Calculated properties

crystal & system & functional & remark & result \\
\hline
Si(CH$_{3}$)$_{2}$-O Si-O bond of the ring Si(CH$_{3}$)$_{2}$O(SiH$_{2}$O)$_{2}$ (a low-k organosilicate cluster model) cleaved by HF$_{2}$⁻ in water & microsolvated by 3 extra waters, 1 mol/L etchant, associative route & ωB97M-V/SMD//B3LYP-D4 & this method missed its lab check; the change with temperature is unreliable & maximum Gibbs energy rise from the reactants or any minimum to a later transition state at 80 °C 96.7 kJ mol⁻¹; log10 of the Eyring rate constant per bond (s⁻¹) at 80 °C and 1 M etchant -1.4 \\
Mg and Hf co-doped wurtzite AlN (16.7% and 16.7% of cation sites, respectively) & (0001) film, ε$_{xx}$ = ε$_{yy}$ = -1%, single SQS cell (Al$_{32}$Mg$_{8}$Hf$_{8}$N$_{48}$), lowest unconstrained switching pathway found, 48 f.u. switched & HSE06 on r2SCAN+rVV10 geometries & - & calculated bandgap energy (at the transition state) 3.4 eV \\
β-Si$_{3}$N$_{4}$(0001) functionalized with NH$_{2}$ at 6.0/nm² and NH at 6.0/nm² & band of the rock of NH2 bonded to Si (mixed with the Si-N stretch of NH2 bonded to Si; the higher in wavenumber of 2 such; 4 modes per cell) at the reacting site after the step N-H* + MoF6 → N-MoF5* + HF, simulation cell of 1.5 nm² & PBEsol & such values missed their lab check in r2SCAN+rVV10; other bonds also changed, which the equation doesn't show; the product may have lower forms & intensity-weighted mean harmonic frequency 879 cm^-1 \\
bare In$_{0.5}$Ga$_{0.5}$As(110) surface & surface As atom (bonded to In, and to 2 O of the adsorbate; 0.5 Å above the adsorbate-free surface's top heavy atom) beside reacted O3 (split into O2 (on As and Ga) and O (on As and Ga)), areal coverage of 0.69 per square nanometer & HSE06 ΔSCF on r2SCAN+rVV10 geometries & its lab check passed, but had no case like this; the alloy is an ordered stand-in; its calibration, in a metal, may not carry over; other products may be lower & As 3d5/2 binding energy (referenced to the vacuum level of the adsorbate-free surface, calibrated to one measured line) 47.53 eV \\